Relaxed structures from a DFT study of a Si dangling bond (backed by two Si and one O) near the interface of HfO2/SiO2 on Si(001) (model 2)

They can include metastable forms and reference structures, such as a clean host or a free molecule. Learned potentials proposed many of the starting structures, and made any amorphous part.

A reaction's end (H4Hf33O130Si122), relaxed in HSE06:
289
Lattice="10.8885 0 0 0 10.8885 0 -0.2638 -0.329 39.0348" pbc="T T T"
O 7.956 7.974 0.217
O 2.734 8.067 0.288
O 2.672 2.572 0.377
Si 1.647 6.892 0.619
Si 9.021 9.167 0.574
Si 1.581 1.421 0.745
Si 7.359 1.622 0.661
Si 8.97 3.43 0.748
Si 6.839 6.874 0.688
Si 3.751 3.708 0.817
Si 3.842 9.184 0.757
Si 10.773 8.018 1.754
Si 5.466 2.516 1.87
Si 8.024 5.233 1.923
Si 10.774 2.522 1.971
Si 2.619 5.307 2.083
Si 5.368 8.025 2.091
Si 2.67 10.723 2.052
Si 8.093 10.75 2.056
Si 9.46 6.63 3.212
Si 4.093 1.198 3.321
Si 6.694 3.91 3.334
Si 1.217 9.333 3.272
Si 9.521 1.139 3.398
Si 1.207 3.934 3.352
Si 4.024 6.623 3.414
Si 6.697 9.426 3.409
Si 2.664 2.568 4.639
Si 8.112 7.995 4.635
Si 8.099 2.545 4.665
Si 5.364 5.243 4.737
Si 10.76 5.305 4.685
Si 2.603 8.003 4.667
Si 10.842 10.668 4.736
Si 5.347 10.746 4.77
Si 1.328 1.185 6.022
Si 9.427 3.918 6.042
Si 1.264 6.64 6.037
Si 6.747 6.636 6.022
Si 6.743 1.216 6.066
Si 3.986 3.903 6.073
Si 9.446 9.329 6.062
Si 3.959 9.354 6.055
Si 10.828 2.546 7.36
Si 5.38 2.563 7.421
Si 2.624 5.286 7.401
Si 8.078 5.279 7.402
Si 5.353 7.981 7.374
Si 10.809 7.98 7.416
Si 2.635 10.721 7.423
Si 8.083 10.715 7.402
Si 4.02 1.185 8.75
Si 9.459 1.199 8.735
Si 1.274 3.911 8.746
Si 6.714 9.335 8.739
Si 6.732 3.937 8.787
Si 3.993 6.64 8.767
Si 9.441 6.623 8.762
Si 1.269 9.352 8.775
Si 2.665 2.561 10.078
Si 8.141 2.587 10.117
Si 5.353 5.287 10.135
Si 10.785 5.253 10.107
Si 2.64 8.007 10.144
Si 8.077 7.982 10.11
Si 5.365 10.696 10.089
Si 10.758 10.689 10.104
Si 1.268 1.186 11.359
Si 6.766 1.172 11.38
Si 4.016 3.897 11.48
Si 1.231 6.621 11.451
Si 6.73 6.638 11.494
Si 9.399 9.337 11.505
Si 4.023 9.374 11.502
Si 9.476 3.941 11.557
Si 0.024 2.518 12.803
Si 5.447 2.495 12.752
Si 2.603 5.27 12.782
Si 8.036 10.743 12.832
Si 2.588 10.772 12.752
Si 8.05 5.293 12.918
Si 10.742 7.942 12.85
Si 5.422 8.033 12.864
Si 3.972 1.25 14.077
Si 9.494 1.184 14.109
Si 4.003 6.623 14.086
Si 1.263 9.359 14.082
Si 6.73 3.81 14.229
Si 1.373 3.851 14.224
Si 9.344 6.69 14.348
Si 6.666 9.48 14.31
Si 4.958 4.89 15.301
Si 3.39 3.112 15.411
Si 10.539 4.932 15.371
Si 2.807 8.168 15.357
Si 10.653 10.536 15.425
Si 8.381 2.662 15.534
Si 4.876 10.539 15.527
Si 8.283 8.463 15.684
O 9.422 3.864 15.892
O 3.873 9.294 15.884
O 9.534 9.466 15.993
H 0.414 0.279 16.607
O 2.082 7.472 16.636
H 5.26 5.24 16.718
O 0.442 5.348 16.71
O 8.057 1.895 16.935
O 5.055 0.396 16.974
O 3.796 2.704 16.979
O 7.568 8.325 17.171
Si 1.187 6.481 17.521
Si 4.649 1.678 17.893
O 0.022 7.356 18.21
Si 7.611 1.457 18.432
O 2.133 5.636 18.534
O 7.578 10.708 18.498
O 6.086 2.059 18.583
Si 7.577 9.098 18.602
O 3.594 1.483 19.136
O 3.903 7.42 19.075
O 8.884 8.593 19.427
O 4.14 9.952 19.393
O 8.646 2.026 19.545
O 6.319 8.543 19.493
Si 10.341 7.898 19.605
Si 3.071 6.183 19.712
Si 4.747 8.542 19.87
Si 3.628 0.325 20.231
O 4.17 5.16 20.264
O 0.564 8.778 20.306
O 10.465 3.796 20.576
O 9.959 6.596 20.561
Si 9.645 2.392 20.806
O 6.773 5.797 20.776
O 2.019 6.572 20.911
O 2.22 -0.114 20.951
O 10.729 1.148 20.997
Si 5.412 5.109 21.295
O 4.241 8.372 21.42
O 4.583 0.671 21.471
O 5.571 3.562 21.685
Hf 8.255 6.711 21.691
Hf 1.953 8.51 21.726
Hf 0.239 5.24 21.826
O 6.985 10.473 21.755
Si 1.011 0.546 21.924
O 8.777 2.439 22.183
O 9.092 8.654 22.266
Si 5.674 0.212 22.527
O 6.812 7.948 22.639
Si 7.68 9.348 22.702
O 0.678 10.021 22.701
O 9.193 5.447 22.795
O 5.075 5.75 22.806
O 1.654 1.588 22.93
O 0.572 7.362 22.981
O -0.009 3.724 23.079
O 2.027 5.025 23.135
O 6.05 1.482 23.473
O 2.917 8.183 23.526
Hf 5.404 3.536 23.621
Hf 4.918 7.724 23.634
O 5.359 9.968 23.672
Hf 9.113 3.324 23.924
Hf 10.384 8.856 24.042
Hf 1.613 3.194 24.131
O 8.068 10.016 24.122
O 3.679 2.819 24.325
O 7.198 3.981 24.277
Hf 1.961 6.563 24.476
O 8.961 7.718 24.98
Hf 6.678 0.396 25.242
O -0.131 2.413 25.214
O 3.818 6.556 25.188
O 8.267 1.857 25.27
O 6.144 7.518 25.287
O 0.654 5.227 25.37
O 0.056 10.245 25.438
O 0.659 7.826 25.617
O 5.222 4.379 25.863
O 9.096 4.483 25.911
O 5.828 1.969 26.145
Hf 9.976 6.339 26.133
O 2.043 3.334 26.15
Hf 9.808 0.834 26.299
Hf 3.925 2.754 26.425
Hf 7.175 3.604 26.401
Hf 7.519 8.563 26.427
O 5.707 10.045 26.453
O 8.212 10.494 26.562
Hf 5.174 6.299 26.769
Hf 0.223 3.706 27.03
O 3.094 8.801 27.236
Hf 1.196 9.421 27.175
O 3.349 0.985 27.276
O 6.844 5.231 27.537
O 8.978 7.563 27.48
O 9.738 2.323 27.69
O 6.294 7.775 27.832
O 0.071 0.061 27.893
O 10.692 5.537 27.873
Hf 4.489 10.134 28.14
O 7.237 2.8 28.309
O 3.874 3.512 28.33
O 3.835 6.213 28.264
O 1.113 2.724 28.541
O 0.749 7.996 28.481
O 6.464 10.128 29.083
Hf 2.901 1.905 29.185
O 2.319 10.03 29.215
Hf 9.924 7.113 29.304
Hf 2.723 7.729 29.287
O 4.61 0.845 29.443
Hf 10.518 1.378 29.459
Hf 7.168 4.494 29.528
Hf 6.609 1.275 29.582
O 4.469 8.617 29.64
O 8.618 0.769 29.665
O 8.871 5.443 29.768
Hf 6.418 8.14 29.864
Hf 4.136 4.796 30.02
O 5.939 6.038 29.994
O 8.553 8.43 30.079
O 5.653 3.206 30.269
O 1.513 1.253 30.5
O 2.721 6.053 30.538
O 2.9 3.286 30.818
O 10.505 10.489 30.819
O 10.499 2.843 31.049
O -0.163 6.428 31.013
O 1.809 8.229 31.108
Hf 1.636 10.198 31.203
Hf 8.526 10.316 31.264
O 7.849 3.795 31.37
O 7.003 1.107 31.52
Hf 9.698 4.708 31.585
O 6.786 9.174 31.681
Hf 1.386 2.728 32.032
O 4.957 4.763 32.145
O 3.377 10.386 32.087
Hf 6.139 2.881 32.323
Hf 1.547 6.528 32.269
O 0.798 4.58 32.495
O 5.352 7.446 32.648
O 1.145 0.758 32.928
O 4.671 1.637 32.874
Si 6.181 8.751 33.139
Si 4.739 6.017 33.183
O 8.855 10.344 33.238
Si 4.196 0.162 33.292
O 9.01 5.36 33.299
O 3.171 6.225 33.381
O 0.576 7.59 33.618
O 5.329 9.978 33.752
O 6.556 3.326 34.189
O 7.397 8.44 34.172
Si 1.684 0.939 34.445
O 1.595 2.631 34.406
O 5.611 5.764 34.507
O 3.172 0.37 34.575
Si 8.547 9.536 34.607
Si 9.242 5.14 34.869
O 10.195 3.816 35.031
Si 0.03 7.64 35.117
Si 6.395 4.542 35.215
O 9.91 8.904 35.234
O 10.023 6.364 35.542
Si 0.804 3.57 35.553
O 0.771 0.405 35.652
O 7.875 4.969 35.699
O 1.629 4.906 35.792
O 7.907 10.394 35.842
O 1.321 7.542 36.132
O 5.486 4.259 36.518
Si 1.927 6.173 36.773
O 0.737 2.662 36.886
Si 0.243 1.121 37.017
O 3.544 6.179 36.961
O 9.535 1.065 37.119
Si 8.354 -0.03 37.318
Si 4.686 5.185 37.566
O 7.132 0.674 38.141
O 1.147 5.888 38.181
O 8.987 9.635 38.196
O 0.872 0.452 38.337
H 9.078 3.485 38.397
O 5.76 6.057 38.401
O 3.948 4.113 38.496
H 4.205 9.445 38.58

A reaction's end (H4Hf33O130Si122), relaxed in HSE06:
289
Lattice="10.8885 0 0 0 10.8885 0 -0.2638 -0.329 39.0348" pbc="T T T"
Si 4.072 8.981 0.143
O 7.932 7.978 0.228
O 2.692 8.08 0.313
O 2.652 2.589 0.388
Si 1.631 6.879 0.613
Si 9 9.17 0.57
Si 7.353 1.632 0.651
Si 8.944 3.457 0.74
Si 6.805 6.894 0.728
Si 1.531 1.474 0.77
Si 3.739 3.718 0.821
H 3.457 10.399 0.812
Si 10.755 8.005 1.733
Si 5.464 2.53 1.864
Si 8.006 5.247 1.931
Si 10.735 2.566 1.982
Si 5.298 8.084 2.05
Si 2.614 5.317 2.087
Si 2.625 10.809 2.109
Si 8.084 10.76 2.05
Si 9.452 6.635 3.214
Si 1.234 9.29 3.24
Si 4.109 1.23 3.343
Si 6.695 3.911 3.34
Si 9.517 1.141 3.393
Si 1.202 3.949 3.358
Si 4.034 6.638 3.396
Si 6.675 9.427 3.38
Si 2.659 2.585 4.65
Si 8.099 8.01 4.619
Si 8.099 2.544 4.669
Si 5.361 5.254 4.728
Si 10.756 5.316 4.69
Si 2.615 7.993 4.665
Si -0.023 10.667 4.703
Si 5.355 10.749 4.768
Si 1.328 1.186 6.016
Si 9.425 3.924 6.042
Si 1.263 6.648 6.039
Si 6.746 6.645 6.014
Si 9.454 9.336 6.039
Si 6.743 1.219 6.069
Si 3.99 3.919 6.075
Si 3.959 9.361 6.05
Si 10.828 2.549 7.356
Si 5.379 2.57 7.42
Si 2.624 5.296 7.404
Si 8.075 5.287 7.398
Si 5.353 7.988 7.369
Si 10.807 7.99 7.411
Si 2.635 10.726 7.42
Si 8.093 10.719 7.393
Si 4.021 1.19 8.748
Si 9.46 1.204 8.734
Si 1.274 3.914 8.742
Si 6.72 9.339 8.731
Si 6.732 3.944 8.784
Si 3.994 6.649 8.767
Si 9.441 6.63 8.757
Si 1.268 9.358 8.773
Si 2.665 2.566 10.076
Si 8.142 2.593 10.114
Si 5.353 5.293 10.134
Si 10.785 5.258 10.102
Si 2.641 8.014 10.144
Si 8.078 7.987 10.107
Si 5.369 10.7 10.084
Si 10.759 10.695 10.103
Si 1.268 1.191 11.359
Si 6.767 1.177 11.377
Si 1.231 6.625 11.448
Si 4.016 3.902 11.478
Si 6.732 6.643 11.492
Si 9.399 9.342 11.503
Si 4.025 9.38 11.499
Si 9.477 3.946 11.555
Si 0.025 2.524 12.803
Si 5.448 2.499 12.75
Si 2.603 5.274 12.78
Si 10.743 7.946 12.848
Si 8.036 10.747 12.83
Si 2.59 10.777 12.751
Si 8.05 5.297 12.916
Si 5.423 8.038 12.862
Si 9.494 1.188 14.107
Si 3.974 1.254 14.077
Si 4.005 6.627 14.083
Si 1.264 9.362 14.08
Si 6.731 3.813 14.228
Si 1.374 3.855 14.225
Si 9.345 6.694 14.347
Si 6.667 9.484 14.31
Si 4.959 4.894 15.3
Si 3.392 3.116 15.412
Si 10.539 4.936 15.372
Si 2.808 8.171 15.356
Si 10.655 10.54 15.423
Si 8.381 2.664 15.534
Si 4.876 10.542 15.527
Si 8.285 8.466 15.683
O 9.422 3.867 15.891
O 3.873 9.297 15.883
O 9.536 9.469 15.992
H 0.416 0.283 16.604
O 2.083 7.471 16.632
H 5.262 5.245 16.717
O 0.438 5.351 16.713
O 8.058 1.898 16.936
O 5.055 0.398 16.975
O 3.797 2.706 16.98
O 7.57 8.327 17.17
Si 1.189 6.483 17.521
Si 4.65 1.68 17.895
O 0.026 7.361 18.213
Si 7.612 1.458 18.433
O 2.134 5.637 18.534
O 7.579 10.71 18.498
O 6.087 2.06 18.585
Si 7.578 9.099 18.603
O 3.595 1.484 19.138
O 3.904 7.421 19.078
O 8.885 8.594 19.427
O 4.141 9.953 19.395
O 8.647 2.026 19.547
O 6.32 8.544 19.493
Si 10.342 7.899 19.608
Si 3.072 6.183 19.713
Si 4.748 8.543 19.872
Si 3.629 0.325 20.233
O 4.169 5.159 20.266
O 0.564 8.779 20.311
O 10.467 3.794 20.579
O 9.96 6.596 20.562
Si 9.645 2.391 20.809
O 6.773 5.795 20.778
O 2.019 6.572 20.912
O 2.22 -0.113 20.953
O 10.728 1.146 21.001
Si 5.411 5.108 21.298
O 4.242 8.372 21.422
O 4.583 0.671 21.474
O 5.569 3.561 21.688
Hf 8.256 6.71 21.691
Hf 1.955 8.509 21.729
Hf 0.239 5.239 21.829
O 6.985 10.471 21.757
Si 1.011 0.545 21.927
O 8.776 2.438 22.184
O 9.093 8.652 22.268
Si 5.675 0.211 22.529
O 6.813 7.947 22.642
Si 7.681 9.347 22.703
O 0.68 10.02 22.704
O 9.192 5.446 22.796
O 5.075 5.75 22.809
O 1.653 1.588 22.932
O 0.573 7.36 22.984
O -0.01 3.724 23.083
O 2.027 5.023 23.137
O 6.05 1.481 23.476
O 2.918 8.181 23.529
Hf 5.403 3.534 23.624
Hf 4.919 7.721 23.637
O 5.36 9.967 23.675
Hf 9.111 3.321 23.927
Hf 10.384 8.854 24.045
Hf 1.612 3.192 24.134
O 8.07 10.015 24.123
O 3.678 2.817 24.328
O 7.197 3.979 24.281
Hf 1.961 6.56 24.478
O 8.962 7.716 24.984
Hf 6.677 0.392 25.244
O -0.132 2.41 25.216
O 3.819 6.552 25.191
O 8.267 1.854 25.274
O 6.145 7.514 25.29
O 0.656 5.224 25.373
O 0.057 10.242 25.441
O 0.66 7.822 25.62
O 5.221 4.374 25.868
O 9.096 4.48 25.914
O 5.827 1.964 26.148
Hf 9.977 6.335 26.135
O 2.042 3.328 26.154
Hf 9.807 0.83 26.302
Hf 3.925 2.748 26.428
Hf 7.174 3.599 26.404
Hf 7.519 8.559 26.432
O 5.707 10.04 26.456
O 8.212 10.49 26.564
Hf 5.173 6.294 26.772
Hf 0.222 3.701 27.034
O 3.094 8.796 27.24
Hf 1.196 9.417 27.179
O 3.348 0.979 27.279
O 6.844 5.226 27.54
O 8.978 7.557 27.483
O 9.737 2.318 27.694
O 6.293 7.77 27.836
O 0.071 0.056 27.896
O 10.693 5.532 27.876
Hf 4.489 10.129 28.143
O 7.236 2.795 28.313
O 3.872 3.505 28.335
O 3.835 6.207 28.267
O 1.113 2.719 28.546
O 0.748 7.991 28.484
O 6.464 10.122 29.086
Hf 2.899 1.897 29.189
O 2.318 10.026 29.219
Hf 9.924 7.107 29.307
Hf 2.722 7.723 29.29
O 4.61 0.84 29.446
Hf 10.518 1.372 29.462
Hf 7.168 4.488 29.531
Hf 6.608 1.27 29.586
O 4.468 8.612 29.644
O 8.618 0.764 29.667
O 8.873 5.434 29.77
Hf 6.416 8.134 29.869
Hf 4.134 4.788 30.024
O 5.938 6.032 29.998
O 8.552 8.422 30.082
O 5.652 3.2 30.273
O 1.512 1.247 30.507
O 2.72 6.047 30.541
O 2.899 3.278 30.824
O 10.505 10.482 30.819
O -0.163 6.421 31.016
O 10.498 2.835 31.056
O 1.809 8.223 31.111
Hf 1.635 10.191 31.208
Hf 8.526 10.309 31.264
O 7.849 3.79 31.374
O 7.003 1.103 31.523
Hf 9.699 4.701 31.587
O 6.785 9.17 31.683
Hf 1.385 2.719 32.039
O 4.956 4.758 32.149
O 3.377 10.383 32.089
Hf 6.138 2.876 32.328
Hf 1.546 6.522 32.272
O 0.799 4.573 32.498
O 5.354 7.44 32.647
O 1.142 0.745 32.938
O 4.672 1.631 32.879
Si 6.182 8.745 33.141
Si 4.739 6.013 33.184
O 8.858 10.337 33.236
Si 4.196 0.156 33.296
O 9.012 5.354 33.301
O 3.172 6.223 33.384
O 0.578 7.587 33.621
O 5.329 9.971 33.753
O 6.552 3.325 34.195
O 7.398 8.434 34.172
O 1.592 2.619 34.411
Si 1.684 0.926 34.455
O 5.609 5.763 34.51
O 3.173 0.362 34.578
Si 8.547 9.532 34.607
Si 9.243 5.135 34.87
O 10.194 3.81 35.034
Si 0.029 7.636 35.119
Si 6.395 4.543 35.219
O 9.908 8.899 35.236
O 10.026 6.358 35.544
Si 0.803 3.56 35.556
O 0.783 0.395 35.672
O 7.876 4.968 35.701
O 1.635 4.895 35.786
O 7.903 10.395 35.834
O 1.319 7.533 36.136
O 5.491 4.267 36.527
Si 1.92 6.159 36.772
O 0.735 2.657 36.892
Si 0.242 1.117 37.029
O 3.537 6.18 36.978
O 9.533 1.06 37.115
Si 8.346 -0.029 37.312
Si 4.683 5.18 37.577
O 7.128 0.684 38.134
O 1.14 5.865 38.176
O 8.97 9.63 38.189
O 0.851 0.465 38.37
H 9.073 3.505 38.393
O 5.734 6.055 38.435
O 3.935 4.098 38.488
